Calculations on AlMe2Cl adsorbed on 4H-SiC(0001), with one OH on each top Si atom (coverage 1.02 per nm², intact) with r2SCAN+rVV10 (remark: not checked against measurements; an idealized termination) yield an adsorption energy referenced to ½ [Me2AlCl]2 of -0.31 eV.